| formula | space group | case | experiment | method | remark | electron affinity (EA) [eV] |
|---|---|---|---|---|---|---|
| monoclinic AlGa2B2P5 (010) | Cm | film 5.3 angstroms in thickness | - | r2SCAN+D4 | - | 5.30 |
| rhombohedral Ca2NH (11-20) | R-3m | film 3.5 angstroms in thickness | - | DFT-PBEsol | - | 1.15 |
| monoclinic yttrium silver tin telluride (YAgSnTe3) | P21/m | (001) face, film 9.4 angstroms in thickness | - | hybrid DFT (HSE06) | - | 3.92 |
| InAl4N2P3 | R3m | (11-20) surface, 3.6 Å film | - | HSE12s+SOC | - | 3.40 |
| trigonal calcium bismuth oxide (CaBi2O6) | P-31m | (11-20) face, film 8.3 angstroms in thickness | - | hybrid DFT (HSE06) | - | 5.93 |
| rhombohedral cesium mercury phosphide (Cs4HgP2) | R-3m | (11-20) face, film 6.1 angstroms in thickness | - | hybrid DFT (HSE06) | - | 0.98 |
| HgZn4STe4 | R3m | (11-20) surface, 4.3 Å film | - | DFT (LDA) | - | 3.31 |
| GeSi3 | Pmmn | (001) surface, 21.9 Å film, hydrogen-capped | - | SCAN | - | 3.86 |
| rhombohedral calcium tin oxide (CaSnO3) | R-3 | (10-11) face, film 4.5 angstroms in thickness | - | DFT (LDA) | - | 2.47 |
| monoclinic Bi2Sb4Se4Te5 | Cm | nanosheet, 1 monolayer | - | r2SCAN+D3(BJ) | doubtful | 4.45 |
| CaOCl | - | neutral O vacancy in a sheet, 24-atom cell | - | DFT-PBEsol | - | 4.26 |
| Mg2SeI2 | - | Te atom occupying a Se lattice site in a sheet, site fraction 1/9 | - | DFT (r2SCAN) | - | 3.28 |
| CdGeN2 | - | thin film exposing the (010) face, thickness ≈ 14 Å, indices referred to the ordered cell, Zn substituted for the outermost Cd | - | hybrid DFT (HSE06) | - | 4.59 |
| cubic AcOH (110) | F-43m | film 4.1 angstroms in thickness | - | TM | - | 1.39 |
| monoclinic SiSSe | P21/c | nanosheet, 2-layer slab | - | vdW-DF-cx | - | 3.34 |
| tetragonal silver copper aluminum telluride (AgCuAl2Te4) | I-42m | (100) face, film 6.1 angstroms in thickness | - | DFT (r2SCAN) | - | 4.39 |
| rhombohedral barium vanadium fluoride (BaVF6) | R-3m | (11-20) face, film 3.7 angstroms in thickness | - | hybrid DFT (HSE06) | - | 4.61 |
| manganese platinum oxide (MnPt3O8) | - | nanosheet | - | r2SCAN+rVV10 | - | 5.83 |
| monoclinic aluminum oxide (Al2O3) | C2/c | (010) face, film 11.5 angstroms in thickness | Al2O3 (amorphous): electron affinity 3 eV | TASK | - | 1.23 |
| monoclinic Ga2MgGeO6 (010) | C2/c | film 10.4 angstroms in thickness | - | DFT (LDA) | - | 5.96 |
| trigonal cesium rubidium potassium antimonide (Cs3RbK2Sb2) | P3m1 | (11-20) face, film 12.3 angstroms in thickness | - | DFT (r2SCAN) | - | 1.93 |
| Na2Li2PbSb2 | R-3m | (10-11) surface, 8.4 Å film | - | TASK | - | 2.52 |
| monoclinic lead tin oxide (PbSnO3) | C2/m | (100) face, film 12.5 angstroms in thickness | - | DFT (LDA) | - | 4.73 |
| CaBiS2Br | C2/m | (010) surface, 8.0 Å film | - | HSE12 | - | 3.18 |
| monoclinic GaIn4As4Sb (010) | Cm | film 6.5 angstroms in thickness | - | r2SCAN+D3(BJ)-ATM | - | 4.46 |
| trigonal cesium zinc indium chloride (CsZnInCl6) | P312 | (11-20) face, film 12.9 angstroms in thickness | - | DFT (LDA) | - | 4.17 |
| ytterbium aluminum germanide (YbAl2Ge2) | - | thin film exposing the (0001) face, roughly 14 angstroms thick | - | DFT (r2SCAN) | 4f levels left out | 4.19 |
| orthorhombic HgCu2SiS2Se2 (110) | Fmm2 | film 5.6 angstroms in thickness | - | DFT (r2SCAN) | - | 4.70 |
| Rb2YScS4 | P-3m1 | (11-20) surface, 3.9 Å film | - | r2SCAN+D3(BJ)-ATM | - | 2.15 |
| tetragonal lithium oxide (Li2O) | P42/mnm | (110) face, film 9.1 angstroms in thickness | - | hybrid DFT (HSE06) | - | 0.85 |
| trigonal manganese chromium oxide (MnCr2O8) | P-3 | nanosheet, 1 monolayer | - | hybrid DFT (HSE06) | - | 6.92 |
| monoclinic Sr4O3F2 (010) | C2/m | film 3.6 angstroms in thickness | - | HSEsol | - | 0.99 |